{"formula": "LiZn2GaO4", "sg": "I-4, no. 82", "xc": "HSE", "net magnetic moment μ [μB per atom]": 0.0}
{"formula": "TiVO4(OH)", "sg": "P21/c, no. 14", "xc": "r²SCAN+U+rVV10", "net magnetic moment μ [μB per atom]": 0.0}
{"formula": "Y4As2Se3", "sg": "P-3m1", "xc": "r²SCAN+rVV10", "net magnetic moment μ [μB per atom]": 0.0}
{"formula": "La10Ru7Rh3Si10", "sg": "P-4m2, no. 115", "xc": "r²SCAN", "net magnetic moment μ [μB per atom]": 0.0}